Calculated properties

Compound  Space group  Method  Remark  ΔH_mix relative to ZrO2 (P42/nmc) and SnO2 (P42/nmc) [meV atom⁻¹]
Zr3SnO8 (zirconium tin oxide)  No. 121  hybrid DFT (HSE06)  doubtful: the cell and its end members may not have kept one structure  -11.85